First-principles data

Pd6 Y1 Zn5 in #65, (010) facet, 12.3 Å thick / SOGGA / density of electronic states g(E) within roughly 0.2 eV on either side of the Fermi level 0.437 states/eV per atom
Pd6 Ta1 V1 in #123 / DFT (PBEsol) (remark: doubtful: the average over energy may be far from the value at the Fermi level itself, and can even change the other way) / near-EF spin polarization 80.55 %